DFT results

Task: estimate the LDA result for a (010)-oriented surface of orthorhombic PdPt<sub>5</sub>Ge<sub>3</sub> (Amm2) (film 11.8 angstroms in thickness).
Answer: density of electronic states g(E) within roughly 0.2 eV on either side of the Fermi level 0.306 states/eV per atom

Q: What does PBE give for monoclinic Sc<sub>2</sub>AlInO<sub>6</sub> (Cm)?
A: The mass per unit volume is 4.559 g/cc, the average nearest-neighbour interatomic distance is 1.983 angstrom, the a is 11.42 angstrom, the cell length b is 3.153 angstrom, the c is 6.874 angstrom and the β (conventional cell) is 105.3 degrees.

Task: estimate the rSCAN result for Pb substituting for V in TiVO3 (R3c) (12.5% Pb) (remark: not the ground state).
Answer: calculated widest band gap in the vicinity of the Fermi level 0.250 eV and calculated energy gap between occupied and unoccupied states 0.250 eV

Task: estimate the r²SCAN result for Zr substituting for Hf in a sheet of HfTiSe4 (1 in 6).
Answer: a 3.680 angstrom, cell length b 6.374 angstrom, height difference Δz between the highest and lowest atoms 3.114 angstrom, average distance from the dopant site to its 6 nearest neighbors 2.675 angstrom and change in the in-plane area per atom 0.172 %

Q: What does r2SCAN+rVV10 give for a neutral Se vacancy (next to 2 Mo and 1 Nb) in Nb2WMoSe8 (Pmm2) (24-atom cell)?
A: The density of electronic states g(E) within roughly 0.4 eV on either side of the Fermi level is 0.400 states/eV per atom.

Task: estimate the PBE result for Fe2CoNi (Pmmm).
Answer: a 2.528 angstrom, cell length b 3.506 angstrom and c 5.109 angstrom

Q: What does PBE give for a (111)-oriented surface of fcc Ir (Fm-3m) (film 4.5 angstroms in thickness)?
A: The average nearest-neighbour interatomic distance is 2.673 angstrom, the film thickness measured between the outermost atomic centers is 2.155 angstrom and the smallest interatomic separation is 2.673 angstrom.

Task: estimate the PBE+D3(BJ) result for neutral interstitial hydrogen in anti-ThCr2Si2-type La<sub>2</sub>BiO<sub>2</sub> (supercell size: 25 atoms, reference: pure elements) (remark: doubtful: it includes the strain energy of another functional's geometry).
Answer: energy of formation 0.42 eV

Task: estimate the PBEsol result for the (110) surface of W3Mo2 (I4/mmm) (8.9 Å film).
Answer: average nearest-neighbour interatomic distance 2.657 angstrom, film thickness measured between the outermost atomic centers 6.542 angstrom and smallest interatomic separation 2.651 angstrom

Task: estimate the HSE06@PBE result for the (010) surface of MgCdZn2O4 (Cm) (6.7 Å film).
Answer: calculated lowest direct bandgap 3.018 eV

Task: estimate the HSEsol result for Mg2Zn3S5 (R3m).
Answer: calculated lowest direct bandgap 3.477 eV

Q: What does PET-OMat-S (machine-learned potential) give for a neutral nitrogen vacancy defect (next to 3 Ga and 1 Sc) in trigonal ScGaN<sub>2</sub> (P3m1) (supercell size: 36 atoms, reference: pure elements)?
A: The energy of formation is 2.47 eV.

Q: What does PBE give for orthorhombic NbVO<sub>5</sub> (Pmc2<sub>1</sub>)?
A: The average electron effective mass is 1.18 m_0.

Task: estimate the LDA result for a (101)-oriented surface of tetragonal Zr<sub>2</sub>Fe (I4/mcm) (film 8.3 angstroms in thickness).
Answer: work function Φ 3.95 eV

Task: estimate the PBEsol result for the (110) surface of Fe2Co2PtNi (P4/mmm) (8.2 Å film).
Answer: magnetization M 1.72 μB per atom

Task: estimate the r²SCAN result for a (110)-oriented surface of cubic Li<sub>2</sub>RhGa (F-43m) (film 8.4 angstroms in thickness).
Answer: density of electronic states g(E) within roughly 0.2 eV on either side of the Fermi level 0.409 states/eV per atom

Task: estimate the revPBE result for tetragonal Ag<sub>7</sub>Au<sub>5</sub>In<sub>2</sub>Sn<sub>2</sub> (I-42m) (remark: doubtful: it includes the strain energy of another functional's geometry).
Answer: excess enthalpy over a mechanical mixture of P4/mmm Ag<sub>6</sub>InSn and P4/mmm Au<sub>6</sub>InSn -34.21 meV atom⁻¹

Task: estimate the PBEsol result for a (001)-oriented surface of face-centered tetragonal In (film 18.3 angstroms in thickness) (remark: doubtful).
Answer: density of electronic states g(E) within roughly 0.2 eV on either side of the Fermi level 0.583 states/eV per atom

Q: What does PBE give for a (001)-oriented surface of cubic CoGe (film 9.3 angstroms in thickness)?
A: The specific surface energy is 1.28 J m-2.

Q: What does MACE-MPA-0 (machine-learned potential) give for a neutral cadmium vacancy defect in zinc-blende CdTe (F-43m) (32-atom supercell, Te-rich conditions)?
A: The energy of formation is 0.31 eV.

Q: What does rev-vdW-DF2 give for tetragonal HfZr<sub>2</sub>N<sub>3</sub> (I4/mmm)?
A: The density of electronic states g(E) within roughly 0.4 eV on either side of the Fermi level is 0.319 states/eV per atom.

Q: What does SevenNet-l3i5 (machine-learned potential) give for rhombohedral TiAlGa<sub>2</sub>O<sub>6</sub> (R3)?
A: The second-order elastic constant C<sub>44</sub> is 70.92 GPa, the largest normal-mode wavenumber at the simulation cell's Brillouin-zone center is 649.9 cm^-1 and the excess enthalpy over a mechanical mixture of R3 TiAl<sub>3</sub>O<sub>6</sub> and R3 TiGa<sub>3</sub>O<sub>6</sub> is 2.156 meV atom⁻¹.

Q: What does PBEsol give for a neutral germanium-on-silicon antisite in monoclinic Ge<sub>2</sub>SiN<sub>4</sub> (Cc) (supercell size: 28 atoms, reference: pure elements)?
A: The energy of formation is 2.32 eV.

Q: What does MACE-MPA-0 (machine-learned potential) give for the (110) surface of MnCo2Pd (P4mm) (7.8 Å film)?
A: The specific surface energy is 1.82 J m-2.